Q: What does RPBE at r2SCAN's lattice give for Si on C's site next to Si on C's site in 4H-SiC (P63mc) (4H polytype, charge 0, Cs symmetry)?
A: The average distance between the defect Si atom and 4 neighboring Si atoms is 2.155 Å.